First-principles data

Q: What does PET-MAD-S 1.6 (machine-learned potential) give for HfPdSi (Pnma) (-3% biaxial strain in the (001) plane)?
A: The energy relative to the unstrained cell is 29.69 meV/atom and the mean in-plane stress, positive in tension is -10.36 GPa.